At the r2SCAN+SOC level, the (100) facet of monoclinic MoIr4Cu3Al4 [C2] (12.2 Å thick layer) shows a WF of 4.74 eV.
At the HSE12s level, the (100) facet of monoclinic NbPt6Ni2 [C2/m] (5.5 Å thick layer) shows a WF of 4.94 eV.